(10-10)-oriented Pd<sub>3</sub>Ca<sub>2</sub>Sb surface (P6<sub>3</sub>/mmc), d<sub>slab</sub> = 4.8 Å
functional: HSE06
computed band gap: 0.00 eV

TaHfSi<sub>2</sub>C<sub>4</sub> (P3m1)
functional: PET-OMat-S (machine-learned potential)
remark: without LO-TO splitting
highest zone-center phonon: 772 cm⁻¹

(11-20)-oriented GaInAg<sub>2</sub>Ca<sub>4</sub> surface (R-3m), d<sub>slab</sub> = 7.8 Å
functional: LDA
density of states within about 0.2 eV of the Fermi level: 0.777 states/eV per atom

SnRhHf (P-62c), neutral vacancy on the Sn sublattice, 36-atom supercell, referenced to the pure elements
functional: HSE06
remark: doubtful: it includes the strain energy of another functional's geometry
formation energy: 3.24 eV

SrCaPd2Ga4Si2 (C2)
functional: HSE06
volume: 18.9 Å³ per atom

Ta<sub>3</sub>B<sub>4</sub> (Immm), Pb dopant on a Ta site (7-fold site), sublattice concentration 1/15
functional: PBEsol
density of states within about 0.4 eV of the Fermi level: 0.280 states/eV per atom

Ti5Mn4Fe (P4/mmm)
functional: PBEsol
bulk modulus: 168 GPa

Al<sub>2</sub>Zn<sub>3</sub>Ag<sub>3</sub> (C2/m)
functional: r²SCAN
shortest distance between two atoms: 2.580 Å

Zn<sub>3</sub>MgS<sub>3</sub>Te (Pm), neutral vacancy on the Zn sublattice (site 2 of 3), 32-atom host supercell
functional: DD-r2SCANH
computed widest gap near the Fermi level: 2.460 eV
computed gap between filled and empty levels: 0.000 eV

PdCo<sub>6</sub> (R-3m)
functional: WC
density of states within about 0.4 eV of the Fermi level: 1.101 states/eV per atom
spin polarisation near the Fermi level: -66.90 %
largest spin moment on one atom: 1.745 μB

Sn<sub>6</sub>Fe<sub>4</sub>Y (I-42m)
functional: MACE-MPA-0 (machine-learned potential)
bulk modulus: 83 GPa

MoRuGe (P-6m2), (11-20) surface, 4.2 Å film
functional: rev-vdW-DF2
computed band gap: 0.00 eV

(11-20)-oriented PtB surface (P-3m1), d<sub>slab</sub> = 7.7 Å
functional: HISS+SOC
computed band gap: 0.00 eV

(100)-oriented PuOF surface (P4/nmm), d<sub>slab</sub> = 3.9 Å
functional: PBEsol
electron affinity: 2.67 eV

Al<sub>2</sub>Mn (Fddd)
functional: LDA
magnetic moment: 0.33 μB per atom

SnGeSe2 (P21/m), sheet, 1 layer
functional: HSE06
computed smallest direct gap: 1.846 eV

YMoN3 (P21/m), (010) surface, 3.6 Å film
functional: PBEsol
ionization energy: 4.37 eV

ReTl<sub>2</sub>Cl<sub>6</sub> (Fm-3m), Te dopant on a Cl site, sublattice concentration 1/24
functional: r²SCAN
remark: not the ground state
net spin moment of the cell: 11 μB
largest spin moment on one atom: 2.014 μB

GdCuOSe (P4/nmm), (100) surface, 3.9 Å film
functional: HISS
magnetic moment: 1.75 μB per atom

(10-11)-oriented ZnCu<sub>6</sub> surface (R-3), d<sub>slab</sub> = 4.2 Å
functional: r²SCAN
surface energy: 1.86 J/m²

Mo<sub>2</sub>WCr<sub>3</sub>C<sub>6</sub> (P3m1), neutral vacancy on the Mo sublattice (site 1 of 2), 48-atom host supercell
functional: HSE03
density of states within about 0.4 eV of the Fermi level: 0.244 states/eV per atom

CuSc<sub>4</sub>Mg<sub>3</sub> (P4/mmm)
functional: PBEsol
volume: 21.2 Å³ per atom

AgSc<sub>3</sub>Mg<sub>4</sub> (P4/mmm)
functional: SevenNet-l3i5 (machine-learned potential)
shear modulus (Hill average): 16.47 GPa
Young's modulus (Hill average): 44.68 GPa
elastic constant C11: 62.82 GPa
elastic constant C12: 49.50 GPa
elastic constant C13: 49.08 GPa
elastic constant C33: 51.63 GPa

LaSe2 (Immm)
functional: MACE-MPA-0+D3(BJ) (machine-learned potential)
volume: 28.1 Å³ per atom